First-principles data

DFT (r2SCAN) predicts that Sr2RuN2 in I4/mmm has a ρ_calc of 5.25 g/cm³, an energy above the convex hull of competing phases of 59 meV atom⁻¹ and a DOS at the Fermi level of 0.12 per eV per atom.
DFT (r2SCAN) predicts that BaPd8As4 in I4/m has a ρ_calc of 8.80 g/cm³, an energy above the convex hull of competing phases of 13 meV atom⁻¹, a cohesive energy of 4.13 eV atom⁻¹ and a DOS at the Fermi level of 0.41 per eV per atom.
r²SCAN+rVV10 predicts that tetragonal Ba4In2O8 in P4/mmm, No. 123 has a ρ_calc of 6.20 g/cm³, an energy above the convex hull of competing phases of 38 meV atom⁻¹ and a cohesive energy of 5.02 eV atom⁻¹.
DFT (r2SCAN) gives HfNb2C2 in Immm a ρ_calc of 9.29 g/cm³, an energy above the convex hull of competing phases of 46 meV atom⁻¹ and a DOS at the Fermi level of 0.27 per eV per atom.
DFT (r2SCAN) gives orthorhombic Cu4LaCa in Imm2, No. 44 a ρ_calc of 6.28 g/cm³, an energy above the convex hull of competing phases of 16 meV atom⁻¹, a cohesive energy of 3.74 eV atom⁻¹ and a DOS at the Fermi level of 0.54 per eV per atom.
r²SCAN+U+rVV10 gives monoclinic MoGd2O6 a ρ_calc of 7.17 g/cm³ and an energy above the convex hull of competing phases of -58 meV atom⁻¹.
DFT (r2SCAN) predicts that orthorhombic InHf3N in Cmcm, No. 63 has a ρ_calc of 12.47 g/cm³, an energy above the convex hull of competing phases of -32 meV atom⁻¹, a cohesive energy of 6.22 eV atom⁻¹ and a DOS at the Fermi level of 0.41 per eV per atom.
DFT (r2SCAN) predicts that cubic RhGdTe in F-43m, No. 216 has a ρ_calc of 9.19 g/cm³, an energy above the convex hull of competing phases of -40 meV atom⁻¹ and a cohesive energy of 5.12 eV atom⁻¹.
DFT (r2SCAN) predicts that monoclinic Sc3SbTe2 in C2/c, No. 15 has a ρ_calc of 5.55 g/cm³, an energy above the convex hull of competing phases of 42 meV atom⁻¹, a cohesive energy of 4.45 eV atom⁻¹ and a DOS at the Fermi level of 0.58 per eV per atom.
DFT (r2SCAN) predicts that beta-zinc orthoarsenite has a ρ_calc of 4.33 g/cm³, an energy above the convex hull of competing phases of -25 meV atom⁻¹ and a cohesive energy of 3.99 eV atom⁻¹. When Zn3As2O6 (reinerite, Pbam) is measured, the density is 4.27 g/cm³ (specific gravity).
DFT (r2SCAN) gives tetragonal InZn2AgPo4 in I-42m, No. 121 a ρ_calc of 7.17 g/cm³, an energy above the convex hull of competing phases of 19 meV atom⁻¹ and a cohesive energy of 2.36 eV atom⁻¹.
DFT (r2SCAN) predicts that cubic ZnCd2 in Fm-3m, No. 225 has a ρ_calc of 7.50 g/cm³, an energy above the convex hull of competing phases of 64 meV atom⁻¹, a cohesive energy of 1.14 eV atom⁻¹ and a DOS at the Fermi level of 0.34 per eV per atom.
DFT (r2SCAN) gives orthorhombic Ru2Sc3Ge3 in Cmcm, No. 63 a ρ_calc of 6.52 g/cm³, an energy above the convex hull of competing phases of 48 meV atom⁻¹, a cohesive energy of 5.35 eV atom⁻¹ and a DOS at the Fermi level of 0.37 per eV per atom.
r²SCAN+U predicts that Ca2MnSbO6 in C2/m has a ρ_calc of 4.94 g/cm³ and an energy above the convex hull of competing phases of 19 meV atom⁻¹.
r²SCAN+D4 gives WSeS in P-3m1 a ρ_calc of 8.37 g/cm³ and an energy above the convex hull of competing phases of 11 meV atom⁻¹.
r²SCAN+U predicts that orthorhombic Ni2AlO5B in Pbam, No. 55 has a ρ_calc of 4.87 g/cm³ and an energy above the convex hull of competing phases of -24 meV atom⁻¹. Measurements on it find a density of 4.65 g/cm³ (X-ray density, X-ray diffraction).
r²SCAN+rVV10 predicts that tetragonal Cu2Ni5Sb in I4/mmm, No. 139 has a ρ_calc of 9.73 g/cm³, an energy above the convex hull of competing phases of 35 meV atom⁻¹, a cohesive energy of 4.48 eV atom⁻¹ and a DOS at the Fermi level of 0.63 per eV per atom.
DFT (r2SCAN) predicts that orthorhombic Ni3Y2Si5 in Ibam, No. 72 has a ρ_calc of 5.52 g/cm³, an energy above the convex hull of competing phases of -3 meV atom⁻¹, a cohesive energy of 5.36 eV atom⁻¹ and a DOS at the Fermi level of 0.25 per eV per atom.
r²SCAN+U predicts that triclinic GaFeBi2O6 in P1, No. 1 has a ρ_calc of 7.95 g/cm³ and an energy above the convex hull of competing phases of 20 meV atom⁻¹.
DFT (r2SCAN) predicts that hexagonal ZrHfN2 in P63/mmc, No. 194 has a ρ_calc of 10.40 g/cm³, an energy above the convex hull of competing phases of -34 meV atom⁻¹, a cohesive energy of 7.38 eV atom⁻¹ and a DOS at the Fermi level of 0.06 per eV per atom.
DFT (r2SCAN) predicts that tetragonal Ag4Cu5 in I4/mmm, No. 139 has a ρ_calc of 9.84 g/cm³, an energy above the convex hull of competing phases of 47 meV atom⁻¹, a cohesive energy of 3.39 eV atom⁻¹ and a DOS at the Fermi level of 0.29 per eV per atom.
DFT (r2SCAN) gives AgCu2PS4 in Pmn21 a ρ_calc of 4.45 g/cm³, an energy above the convex hull of competing phases of -2 meV atom⁻¹ and a cohesive energy of 3.56 eV atom⁻¹.
r²SCAN+U gives monoclinic CrBiO4F in C2/m, No. 12 a ρ_calc of 5.10 g/cm³ and an energy above the convex hull of competing phases of -10 meV atom⁻¹.
DFT (r2SCAN) gives cubic AgIrY4 in F-43m, No. 216 a ρ_calc of 7.05 g/cm³, an energy above the convex hull of competing phases of 12 meV atom⁻¹, a cohesive energy of 4.91 eV atom⁻¹ and a DOS at the Fermi level of 0.96 per eV per atom.